Formula & Space group & Method & Result \\
\hline
Li$_2$Ca$_3$N$_6$ & Pmma & r2SCAN & ε″ (interband, 0.5 eV) 35; ε″ (interband, 0.75 eV) 16; ε″ (interband, 1 eV) 15; ε″ (interband, 1.25 eV) 15; ε″ (interband, 1.5 eV) 14; ε″ (interband, 2 eV) 5.2 \\
ε′-Mg$_{54}$Ag$_{17}$ & - & r2SCAN & ε″ (interband, 3 eV) 4.7; ε″ (interband, 5 eV) 1.0 \\
YPdAu$_2$ & Pmmn & r2SCAN & ε″ (interband, 0.5 eV) 23; ε″ (interband, 0.75 eV) 30; ε″ (interband, 1 eV) 26; ε″ (interband, 1.25 eV) 25; ε″ (interband, 1.5 eV) 21; ε″ (interband, 2 eV) 14 \\
Ba4Bi2N & I4/mmm & r2SCAN+rVV10 & ε″ (interband, 0.5 eV) 9.6; ε″ (interband, 0.75 eV) 3.2; ε″ (interband, 1 eV) 1.0; ε″ (interband, 1.25 eV) 0.63; ε″ (interband, 1.5 eV) 0.50; ε″ (interband, 2 eV) 3.6 \\
ScZrCo$_2$ & P4/mmm & r2SCAN & ε″ (interband, 0.5 eV) 26; ε″ (interband, 0.75 eV) 13; ε″ (interband, 1 eV) 8.8; ε″ (interband, 1.25 eV) 9.2; ε″ (interband, 1.5 eV) 15; ε″ (interband, 2 eV) 16 \\
SrCoAl$_6$ & P4/mmm & r2SCAN & ε″ (interband, 0.5 eV) 82; ε″ (interband, 0.75 eV) 46; ε″ (interband, 1 eV) 23; ε″ (interband, 1.25 eV) 15; ε″ (interband, 1.5 eV) 10; ε″ (interband, 2 eV) 21 \\
Pd3Au2In4 & C2/m & r2SCAN & ε″ (interband, 3 eV) 10; ε″ (interband, 5 eV) 5.8 \\
La5S7 & C2/m & r2SCAN+rVV10 & ε″ (interband, 3 eV) 0.96; ε″ (interband, 5 eV) 8.0 \\
Sr2TaNb4O9 & P4/mmm & r2SCAN & ε″ (interband, 0.5 eV) 1.1; ε″ (interband, 0.75 eV) 3.2; ε″ (interband, 1 eV) 6.2; ε″ (interband, 1.25 eV) 11; ε″ (interband, 1.5 eV) 14; ε″ (interband, 2 eV) 7.8 \\
LuNbOs$_2$ & P4/mmm & r2SCAN & ε″ (interband, 0.5 eV) 19; ε″ (interband, 0.75 eV) 18; ε″ (interband, 1 eV) 18; ε″ (interband, 1.25 eV) 17; ε″ (interband, 1.5 eV) 17; ε″ (interband, 2 eV) 31 \\
Na$_3$Cl & P4/mmm & r2SCAN+rVV10 & ε″ (interband, 3 eV) 0.91; ε″ (interband, 5 eV) 0.11 \\
AgHf$_4$S$_8$ & F$\bar{4}$3m & r2SCAN & ε″ (interband, 3 eV) 8.8; ε″ (interband, 5 eV) 3.7 \\
TiMn5Al4 & P4/mmm & r2SCAN & ε″ (interband, 3 eV) 14; ε″ (interband, 5 eV) 7.2 \\
Sr$_2$AgAu$_6$Si & C2/m & r2SCAN & ε″ (interband, 3 eV) 6.2; ε″ (interband, 5 eV) 4.5 \\
AuSc6Se3S2 & C2/m & r2SCAN & ε″ (interband, 3 eV) 3.0; ε″ (interband, 5 eV) 8.1 \\
Fe$_3$Ge & Pm$\bar{3}$n & r2SCAN & ε″ (interband, 0.5 eV) 52; ε″ (interband, 0.75 eV) 35; ε″ (interband, 1 eV) 27; ε″ (interband, 1.25 eV) 26; ε″ (interband, 1.5 eV) 31; ε″ (interband, 2 eV) 29 \\
YCu$_3$Al$_2$ & P6/mmm & r2SCAN & ε″ (interband, 3 eV) 12; ε″ (interband, 5 eV) 8.1 \\
ordered Zr$_{0.5}$Ti$_{1.5}$Cu & P4mm & r2SCAN & ε″ (interband, 0.5 eV) 66; ε″ (interband, 0.75 eV) 53; ε″ (interband, 1 eV) 42; ε″ (interband, 1.25 eV) 36; ε″ (interband, 1.5 eV) 31; ε″ (interband, 2 eV) 29 \\
MgPd5Ag4 & P4/mmm & r2SCAN & ε″ (interband, 0.5 eV) 8.9; ε″ (interband, 0.75 eV) 16; ε″ (interband, 1 eV) 24; ε″ (interband, 1.25 eV) 25; ε″ (interband, 1.5 eV) 23; ε″ (interband, 2 eV) 16 \\
Zr$_5$Ge$_2$ & C2/c & r2SCAN & ε″ (interband, 3 eV) 14; ε″ (interband, 5 eV) 10 \\
PuMn$_2$Si$_2$ & I4/mmm & r2SCAN & ε″ (interband, 3 eV) 12; ε″ (interband, 5 eV) 8.5 \\
KB6 & Pm-3m & r2SCAN & ε″ (interband, 3 eV) 0.25; ε″ (interband, 5 eV) 3.6 \\
Sc$_3$Mg & P6$_3$/mmc & r2SCAN & ε″ (interband, 0.5 eV) 46; ε″ (interband, 0.75 eV) 42; ε″ (interband, 1 eV) 34; ε″ (interband, 1.25 eV) 22; ε″ (interband, 1.5 eV) 17; ε″ (interband, 2 eV) 14 \\
Zr$_5$Ti & Amm2 & r2SCAN & ε″ (interband, 0.5 eV) 48; ε″ (interband, 0.75 eV) 61; ε″ (interband, 1 eV) 48; ε″ (interband, 1.25 eV) 42; ε″ (interband, 1.5 eV) 37; ε″ (interband, 2 eV) 29 \\
Cu8ZnIn2 & Immm & r2SCAN & ε″ (interband, 3 eV) 7.6; ε″ (interband, 5 eV) 6.0 \\
VMoIr$_2$ & P4/mmm & r2SCAN & ε″ (interband, 3 eV) 27; ε″ (interband, 5 eV) 12 \\
CaGeAs & P4/nmm & r2SCAN & ε″ (interband, 3 eV) 9.4; ε″ (interband, 5 eV) 12 \\
CaNiRhP$_2$ & I4/mmm & r2SCAN & ε″ (interband, 0.5 eV) 49; ε″ (interband, 0.75 eV) 40; ε″ (interband, 1 eV) 30; ε″ (interband, 1.25 eV) 26; ε″ (interband, 1.5 eV) 24; ε″ (interband, 2 eV) 17 \\
La$_2$MgIn$_8$ & P4/mmm & r2SCAN & ε″ (interband, 0.5 eV) 97; ε″ (interband, 0.75 eV) 62; ε″ (interband, 1 eV) 50; ε″ (interband, 1.25 eV) 40; ε″ (interband, 1.5 eV) 35; ε″ (interband, 2 eV) 19 \\
Ta$_4$Nb$_4$Au & I4/mmm & r2SCAN & ε″ (interband, 0.5 eV) 113; ε″ (interband, 0.75 eV) 69; ε″ (interband, 1 eV) 53; ε″ (interband, 1.25 eV) 38; ε″ (interband, 1.5 eV) 31; ε″ (interband, 2 eV) 23 \\
Sr$_4$InSnN$_2$ & Amm2 & r2SCAN+rVV10 & ε″ (interband, 0.5 eV) 29; ε″ (interband, 0.75 eV) 12; ε″ (interband, 1 eV) 10; ε″ (interband, 1.25 eV) 7.9; ε″ (interband, 1.5 eV) 6.6; ε″ (interband, 2 eV) 7.1 \\
CaPd$_4$ZnAl$_2$ & R$\bar{3}$m & r2SCAN & ε″ (interband, 0.5 eV) 86; ε″ (interband, 0.75 eV) 45; ε″ (interband, 1 eV) 17; ε″ (interband, 1.25 eV) 13; ε″ (interband, 1.5 eV) 11; ε″ (interband, 2 eV) 11 \\